DFT results

- HCOOH adsorbed on Mo(110) precovered with 10.7 CO per nm², 1.12 nm² cell: optB88-vdW//rev-vdW-DF2 (remark: the same calculation in rev-vdW-DF2 missed its lab check on clean surfaces) Ead (negative = bound) -0.67 eV, E_ads − E_ads(clean surface), positive if weaker 1.05 eV
- N2O on Ru(0001) with 1.3 cod nm⁻² preadsorbed, 1.59 nm² cell, cod: 1,5-cyclooctadiene: optB88-vdW//rev-vdW-DF2 (remark: the same calculation in rev-vdW-DF2 missed its lab check on clean surfaces) Ead (negative = bound) -1.43 eV